Calculated properties

Within HSE06, SrZn2O3 (space group Cmc21) is found to have a calculated least direct gap of 3.30 eV and a calculated band gap with spin-orbit coupling of 3.30 eV.

Ta2N (space group P-3m1) was studied in the bands' velocities (r2SCAN, with PBEsol's spin-orbit correction), where its plasma energy in r2SCAN, with any correction for spin-orbit coupling equals 6.14 eV.

hexagonal TlNbS₂ (space group P6̄m2, #187) was studied in r2SCAN, where its net moment equals 0.00 μB per atom.

Within Eliashberg theory (on r2SCAN's linear response, with PBEsol's spin-orbit correction), Ca5Al5Sn (space group P-6m2) is found to have a Sommerfeld coefficient γ in r2SCAN, with any correction for spin-orbit coupling of 14.16 mJ/(mol K²), a superconducting temperature by anisotropic Eliashberg theory in r2SCAN, with any correction for spin-orbit coupling of 0.0 K, an electron-phonon coupling λ of 0.33, a superconducting temperature by isotropic Eliashberg theory of 0.0 K, a product of λ and the phonons' mean square energy in r2SCAN, with any correction for spin-orbit coupling of 170 meV² and a logarithmic mean energy of the phonons that couple in r2SCAN, with any correction for spin-orbit coupling of 17.6 meV.

orthorhombic MnScGaS₄ (space group Imma, #74) (temperature: 300) was studied in r2SCAN (remark: without scattering by electrons or spins), where its lattice thermal conductivity in its best direction at 300 K by the Boltzmann equation in r2SCAN equals 6.40 W/(m K), its mean lattice thermal conductivity with one isotope of each element at 300 K by the Boltzmann equation in r2SCAN equals 5.84 W/(m K), its lattice thermal conductivity along a at 300 K by the Boltzmann equation in r2SCAN equals 6.40 W/(m K), its lattice thermal conductivity along b at 300 K by the Boltzmann equation in r2SCAN equals 5.66 W/(m K) and its lattice thermal conductivity along c at 300 K by the Boltzmann equation in r2SCAN equals 5.43 W/(m K).

Within HSE06, triclinic magnesium pyroborate is found to have a net moment of 0.00 μB per atom.

Within r2SCAN+U, monoclinic Nd₂MnPdO₆ (space group P2₁/c, #14) (remark: 4f moments left out) is found to have a net moment of 0.00 μB per atom.

cubic AuSb (space group Fm3̄m, #225) was studied in r2SCAN, where its spin polarisation of the current, negative for the minority spin equals 0.00 %, its lowest plasma frequency of any direction equals 9.98 eV, its highest plasma frequency of any direction equals 9.98 eV, its resistivity times mean free path equals 7.0 10⁻¹⁶ Ω m², its resistivity times mean free path, along the best axis equals 7.0 10⁻¹⁶ Ω m² and its resistivity times mean free path, along the worst axis equals 7.0 10⁻¹⁶ Ω m².

Within r2SCAN, Pt3Cu4Zn (space group Immm) is found to have a density of 14.23 g/cm³, an energy above competing phases of 25 meV/atom, a cohesive energy of 4.52 eV/atom and a states at Fermi level of 0.33 per eV per atom.

monoclinic K₃Ta₁₂O₃₁ (space group Pm, #6) was studied in r2SCAN, from the optical spectrum, where its plasma energy of the free electrons equals 1.19 eV.

Within r2SCAN's bands fitted to HSE06's (with spin-orbit coupling), chalcopyrite CaGeN₂ is found to have a band gap of the bands used, in HSE06 with spin-orbit coupling of 4.03 eV.

Sr2Nb2O7 (space group C2/m) was studied in G0W0 from r2SCAN (with r2SCAN's spin-orbit coupling added), where its calculated least direct gap by G0W0 with spin-orbit coupling equals 6.73 eV and its calculated excess of the least direct gap over the band gap by G0W0 with spin-orbit coupling equals 0.19 eV.